Computed values

Calculations on the homogeneous gas-phase protolytic reaction between SiH$_2$I$_2$ and CH$_3$SH producing SiHI$_2$SCH$_3$ and H$_2$ with transition-state theory with Eckart tunneling on PW6B95-D3(BJ)//ωB97X-D3(BJ) (remark: the same calculation in ωB97M-V missed its lab check on rates) yield a log10(k$_∞$/cm³ molecule⁻¹ s⁻¹) at 100 °C of -36.2, a log10(k$_∞$/cm³ molecule⁻¹ s⁻¹) at 200 °C of -31.8, a log10(k$_∞$/cm³ molecule⁻¹ s⁻¹) at 300 °C of -28.8 and a log10(k$_∞$/cm³ molecule⁻¹ s⁻¹) at 400 °C of -26.6.
Calculations on the reaction Al* + 3 F* + CH3COOH(g) → Al vacancy + AlF2(CH3COO)(g) + HF(g) at a top Al atom (originally bonded to 5 F) on five-coordinate site of α-AlF$_3$(01$\bar{1}$2) (1.92 nm² cell) with rev-vdW-DF2//r2SCAN+rVV10 (remark: r2SCAN+rVV10 missed its lab check on which materials etch) yield an energy change of the overall reaction per etched atom of 4.35 eV.
With rev-vdW-DF2//r2SCAN+rVV10, we obtain for the etch step (*Si)(*SiH)2Si• + IF5(g) → (*Si)(*SiH)2SiF + IF4(g) (the dangling bond taking F from IF5) on Si(110), with one H on each top Si atom (1.25 nm² cell) (remark: not checked against measurements; a state is metallic, and so sensitive to the k-mesh) a ΔE (separated reactants → adsorbed products) of -2.66 eV and a desorption energy of the gas-phase product of 0.75 eV.
Calculations on crystalline InGaZnO$_4$ (R3m) containing 4.9×10²⁰ cm⁻³ of substitutional W on 4% of the Zn positions (crystal with Ga and Zn in separate layers, periodic array of neutral dopants, at the undoped r2SCAN lattice, site symmetry 3m, no spin-orbit coupling) with r²SCAN (remark: not checked against measurements) yield a VBM shift upon doping, with host-core alignment of -0.027 eV, a VBM spectral weight of 81 %, a W-projected weight of the valence-band edge of 0.1 %, a difference in valence band edge energy between spin channels (minority minus majority) of 0.001 eV, a dopant-induced CB edge shift (host-core reference) of -0.037 eV and a fraction of spectral weight preserved at the conduction band edge of 99 %.